DFT results

Q: What does HSE06-D3//r²SCAN+rVV10 give for AlMe3 adsorbed on α-cristobalite SiO2(101) with 4.9 F per nm² (non-dissociative adsorption, θ = 0.61 nm⁻²) (remark: not checked against measurements)?
A: The Ead with ½ E(Al2Me6) as the gas-phase reference is -0.01 eV.